Calculated properties

## tetradymite (Bi₂Te₂S) (space group No. 166), fluorine dopant on a sulfur site (F_{S}), under the most favorable growth conditions for the defect
r²SCAN+rVV10 with HSE06 band edges results
remark: further charges may be stable
formation energy with Fermi level in mid gap: 0.53 eV